Calculated properties

When GaAs (F-43m) with Si on 3.7% of the Ga sites (8.1×10²⁰ cm⁻³) (periodic array of neutral dopants, at the undoped r2SCAN lattice) is calculated with r²SCAN (remark: not checked against measurements), the SOC-induced change in EF − E_CBM (undoped host, rigid-band approximation, same electron concentration) is -0.001 eV.

We ran r²SCAN on heavily doped SiGe (F-43m) with 3.7% substitution of Ge by Bi ([Bi] = 8.7×10²⁰ cm⁻³) (ordered alloy, periodically repeated neutral dopants, lattice constants fixed at the undoped r2SCAN values) (remark: not checked against measurements) and found that its SOC-induced change in EF − E_CBM (undoped host, rigid-band approximation, same electron concentration) is 0.000 eV.

When Si-substituted GaAs (F-43m, As-site dopant fraction 6.25%, dopant concentration 1.4×10²¹ cm⁻³) (periodically doped with neutral impurities, r2SCAN cell parameters from before doping) is calculated with r²SCAN (remark: not checked against measurements), the difference in Fermi level depth in the valence band (with SOC minus without, undoped host, rigid bands, equal hole count) is 0.102 eV.

We ran r²SCAN on 3C-SiC:Sb (F-43m, [Sb] = 1.5×10²¹ cm⁻³, 3.12% of C sites) (periodically doped with neutral impurities, r2SCAN cell parameters from before doping) (remark: not checked against measurements) and found that its SOC-induced change in EF − E_CBM (undoped host, rigid-band approximation, same electron concentration) is 0.000 eV.

When 3C-SiC (F-43m) with Bi on 3.7% of the Si sites (1.8×10²¹ cm⁻³) (periodic array of neutral dopants, at the undoped r2SCAN lattice) is calculated with r²SCAN (remark: not checked against measurements), the SOC-induced change in EF − E_CBM (undoped host, rigid-band approximation, same electron concentration) is 0.000 eV.

We ran r²SCAN on SnO2 (P42/mnm) with a substitutional hydrogen concentration of 1.7×10²¹ cm⁻³ (3.12% of the oxygen positions) (periodically doped with neutral impurities, r2SCAN cell parameters from before doping) (remark: not checked against measurements) and found that its SOC-induced change in EF − E_CBM (undoped host, rigid-band approximation, same electron concentration) is -0.001 eV.

When P63mc 4H-SiC with 2.08% P occupancy of the C sublattice (1.0×10²¹ cm⁻³) (periodic array of neutral dopants, site beside 4 Si (hexagonal), at the undoped r2SCAN lattice, site symmetry 3m) is calculated with r²SCAN (remark: not checked against measurements; another form is close in energy, and other methods may prefer it), the SOC-induced change in EF − E_CBM (undoped host, rigid-band approximation, same electron concentration) is 0.000 eV.

We ran r²SCAN on InAs (F-43m) with Si on 3.12% of the As sites (5.6×10²⁰ cm⁻³) (periodic array of neutral dopants, at the undoped r2SCAN+rVV10 lattice) (remark: not checked against measurements) and found that its difference in Fermi level depth in the valence band (with SOC minus without, undoped host, rigid bands, equal hole count) is 0.095 eV.